Computed values

When a Ga atom (bonded to 5 O; 2.74 Å from the defect) at an O vacancy holding one H (charge +1; as H on metal; the missing O was bonded to 3 In and 1 Zn; nearest metals In at 2.1 Å, In at 2.1 Å, In at 2.5 Å, Zn at 2.7 Å and Ga at 3.1 Å) in amorphous InGaZnO4 (cooled at 3 K/ps) is calculated with HSE06 on r2SCAN geometries (remark: such values missed their lab check; a learned potential made the glass), the nuclear quadrupole coupling constant C_Q of ⁷¹Ga is 21.4 MHz.